* As1 Ga1 Se1 Si1 [R3m]: HSE N_v*K* for holes (HSE06) 2.2, hole mass m_h along the lowest-mass direction with the HSE06 hybrid functional 0.14 m_e, m_h* in the heaviest direction (HSE06) 1.22 m_e, HSE06 minimum direct VB1–VB2 splitting near the VBM 0.93 eV, assured N_v*K* for holes (HSE06) 2.2, assured valence-band density of states effective mass at the HSE06 level 0.58 m_e
* GdTaON2 [Pna21], (010) surface: r²SCAN specific surface energy 1.42 J/m²
* Fe1 O24 Rh15 [Pc]: r2SCAN+U net magnetization 0.00 μB/atom
* Al3 Be1 Zr2 [P6_3/mmc]: r²SCAN mass density 4.55 g/cm^3, E_compound − E_competing phases 34 meV per atom, atomization energy per atom 4.82 eV per atom, density of states at the Fermi energy 0.46 per eV per atom
* Mo2 O6 W1 [P4_2/mnm]: r2SCAN+U maximum local moment m_max 1.67 μ_B, saturation magnetization 0.00 T, lowest energy among non-FM spin configurations, referenced to FM -66 meV per magnetic atom
* Cs4Sn2Br3Cl9 [P4mm]: G₀W₀@r2SCAN (with r2SCAN's spin-orbit coupling added) computed minimum direct band gap (G0W0+SOC) 4.84 eV, smallest vertical gap minus band gap by single-shot GW including spin-orbit effects 0.00 eV
* Ca1 Cu2 Si1 [P6_3/mmc], spin-orbit: if heavy: r²SCAN ρ(300 K) for 8 nm × 8 nm wire (r2SCAN, SOC-corrected where applicable) 18.0 uOhm cm
* Cd1 O1 Zr3 [Pm-3m], (100) face: r²SCAN specific surface energy 1.45 J/m²